Computed values

Compound, Space group, System, Method, Incompressibility [GPa]
Sn4SSe3, Pmmm, on the lattice of Cd4SSe3, DFT (PBEsol), 111
KLi2CuO2, I4mm, -, MACE-MPA-0 (machine-learned potential), 46